DFT results

Ti4Ru3Ir (space group Pmmm) by DFT (r2SCAN) => worst-axis ρ_0λ 22.6 ×10⁻¹⁶ Ω m²